Simulation summary

We ran DFT (PBEsol) on ilmenite-structured NaTaO3 (vanishing stress tensor) (remark: not checked against measurements; the ilmenite-type cell's phonons weren't tested) and found that its energy relative to the perovskite phase is 118.5 meV per formula unit.